Simulation summary

Calculations on Ir on Si's site in alpha-quartz SiO2 (P3221) (charge -1, spin 1, about C2 symmetry, nucleus: Ir with 4 O at 1.94 to 1.95 Å, part of the defect and with the most spin) with r²SCAN on HSE06 geometries (remark: transition-metal guests' couplings missed their lab check; the orbital term is left out, and may be large; the isotropic part lacks core polarization; in a test radical the isotropic part was over 25% off the all-electron value) yield an anisotropic ¹⁹³Ir hyperfine constant b (A∥ = a + 2b) of 6.24 MHz.
With DD-PBE0 on HSE06 geometries, we obtain for an iridium substitutional on gallium (Ir_{Ga}) in β-gallium(III) oxide (No. 12) (charge +1, spin 1/2, on the Ga site with 6 O at a mean 2.00 Å, about Cs symmetry, nucleus: Ir with 6 O at 1.95 to 2.04 Å, part of the defect and with the most spin) (remark: transition-metal guests' couplings missed their lab check; the orbital term is left out, and may be large; the isotropic part lacks core polarization) an anisotropic ¹⁹³Ir hyperfine constant b (A∥ = a + 2b) of -21.8 MHz.